[DFT (PBEsol)] In₂AlRhMg₂ (C2/m) (remark: doubtful: the cell and its end members may not have kept one structure): mixing energy relative to Mg₂RhAl₃ and Mg₂RhIn₃ in the R-3m structure = 16.78 meV per atom